Calculated properties

plasma-free ALD of Rh onto Rh(211) from (η5-MeC5H4)Rh(η4-1,3-C6H8) and H2, dosed in that order (doses: 10 Pa for 2 s then 100 Pa for 10 s, with 5 s purges, chd: 1,3-cyclohexadiene) was studied in a mean-field microkinetic model on rev-vdW-DF2 (worse than guessing on published processes) (remark: this model missed its lab check; every site acts as a step edge in the model; the precursor already loosens a ligand as it lands; the model has no sink for the precursor's carbon, so any that stays limits growth; rests on which adsorbates are assumed to crowd each other; the precursor may go on decomposing, so the real window may end far lower; the film may be impure; by-products leave only because the model's crowding weakens their binding), where its minimum temperature of the ALD window, scanned from 50 to 400 °C equals 100 °C.
thermal ALD of ScSi on Sc/Si-terminated ScSi(010) (axes c < a < b) from ScI3, then SiHCl3, then H2 (doses: 10 Pa for 2 s then 100 Pa for 10 s then 100 Pa for 10 s, with 5 s purges) was studied in a mean-field microkinetic model on optB88-vdW//rev-vdW-DF2 (worse than guessing on published processes) (remark: this model missed its lab check; the model has no silicide that is richer in Si; some by-products' volatility is assumed), where its minimum temperature of the ALD window, scanned from 50 to 400 °C equals 400 °C and its atomic layer deposition window, upper temperature (scanned 50–400 °C) equals 400 °C.